Simulation summary

V3MoO4(PO4)4 [P2] by r2SCAN+rVV10 -> formation energy -2.4 eV atom⁻¹
KSrVO4(101) slab [Pnma] by r2SCAN+rVV10 -> E_surf 0.7 J/m2